ScAlO3 in Cmcm; derived from r²SCAN and from AFQMC on cohesion (with the RPA's size correction); cohesive energy per volume by AFQMC: 0.736 eV/Å³
BeCN2 in P63cm; derived from r²SCAN and from AFQMC on cohesion (with the RPA's size correction); cohesive energy per volume by AFQMC: 0.712 eV/Å³
B5C2 in P21/c; derived from r²SCAN and from AFQMC on cohesion (with the RPA's size correction); cohesive energy per volume by AFQMC: 0.930 eV/Å³
B in Pnnm; derived from r²SCAN and from AFQMC on cohesion (with the RPA's size correction); cohesive energy per volume by AFQMC: 0.853 eV/Å³
β-Si3N4; derived from r²SCAN and from AFQMC on cohesion (with the RPA's size correction); cohesive energy per volume by AFQMC: 0.585 eV/Å³